Simulation summary

VAl (Cmmm) by RPA@r2SCAN -> energy of formation -0.25 eV per atom
TiRu5 (Cmmm) by hybrid DFT (HSE06) -> energy of formation -0.15 eV per atom